DFT results

TaGe2 (P6222), (0001) surface, 6.7 Å film
functional: GGA-PBEsol
surface energy: 2.1 J/m2

AuNiMn2Sb2 (R3m, no. 160), (11-20) surface, 6.4 Å thick
functional: GGA-PBEsol
surface energy: 1.1 J/m2

antifluorite Rb2S (Fm-3m, no. 225), (111) surface, 13.6 Å thick
functional: GGA-PBE
surface energy: 0.1 J/m2

ordered HgS0.5Se0.5 (P3m1, no. 156), (11-20) surface, 10.6 Å thick
functional: GGA-PBEsol
surface energy: 0.2 J/m2

rock-salt NbC (Fm-3m), (110) surface, 6.3 Å film
functional: GGA-PBEsol
surface energy: 3.4 J/m2
experiment: NbC (Fm-3m): mean surface energy 2.35 J/m²

ordered Ga0.2Al0.8As (I-4, no. 82), (100) surface, 13.5 Å thick
functional: GGA-PBE
remark: doubtful: it includes the strain energy of another functional's geometry
surface energy: 1.2 J/m2

FeNiB2 (P21/m), (010) surface, 6.0 Å film
functional: LDA
remark: doubtful: it includes the strain energy of another functional's geometry
surface energy: 3.6 J/m2

L10 FePt (P4/mmm), (101) surface, 8.7 Å film
functional: GGA-PBEsol
surface energy: 2.1 J/m2

AuZr2 (I4/mmm, no. 139), (100) surface, 9.9 Å thick
functional: PET-MAD-S 1.6 (machine-learned potential)
surface energy: 2.0 J/m2

α-PbF2, (010) surface, 5.8 Å thick
functional: LDA
remark: doubtful: it includes the strain energy of another functional's geometry
surface energy: 0.5 J/m2

Al3CuIr (P3m1, no. 156), (11-20) surface, 6.3 Å thick
functional: GGA-PBE
surface energy: 1.5 J/m2

C54-TiSi2, (001) surface, 8.5 Å thick
functional: r²SCAN
remark: doubtful: it includes the strain energy of another functional's geometry
surface energy: 2.0 J/m2

ordered Ga0.75In0.25N (Cm, no. 8), (010) surface, 8.3 Å thick
functional: GGA-PBE
surface energy: 1.4 J/m2

NbTa2Si6 (C222, no. 21), (001) surface, 13.2 Å thick
functional: PET-OMAD-S (machine-learned potential)
surface energy: 2.3 J/m2

CoNi2Si6 (Immm), (100) surface, 7.6 Å film
functional: r²SCAN
surface energy: 1.6 J/m2

LaYSc2O6 (Cm), (010) surface, 5.1 Å film
functional: MACE-MPA-0 (machine-learned potential)
surface energy: 1.2 J/m2

Cu5Ni (C2/m, no. 12), (010) surface, 7.5 Å thick
functional: MEAM (force field)
surface energy: 1.4 J/m2

AgP2 (P21/c), (001) surface, 18.1 Å film
functional: r2SCAN+D4
remark: doubtful: it includes the strain energy of another functional's geometry
surface energy: 1.2 J/m2

θ-Al2O3 (C2/m, no. 12), (110) surface, 5.7 Å thick
functional: PBE+D3(BJ)
remark: doubtful: it includes the strain energy of another functional's geometry
surface energy: 1.9 J/m2
experiment: Al2O3 (phase not stated): mean surface energy 0.9 J/m²

CuCo (P2/m, no. 10), (001) surface, 6.1 Å thick
functional: MACE-MPA-0 (machine-learned potential)
surface energy: 1.6 J/m2

BiSi2NbO8 (I-4m2, no. 119), (100) surface, 10.2 Å thick
functional: GGA-PBE
remark: doubtful: it includes the strain energy of another functional's geometry
surface energy: 0.3 J/m2

orthorhombic MgSiN2 (Pna21), (100) surface, 5.3 Å film
functional: SevenNet-l3i5 (machine-learned potential)
surface energy: 1.8 J/m2

Al2ScLaO6 (Imm2, no. 44), (100) surface, 10.6 Å thick
functional: GGA-PBEsol
remark: doubtful: the cells may differ in a second way, such as a distortion that only some of them made, so their differences needn't come from the stated change
surface energy: 1.3 J/m2

MoHfCN (P3m1, no. 156), (11-20) surface, 4.5 Å thick
functional: PET-OMat-S (machine-learned potential)
surface energy: 2.4 J/m2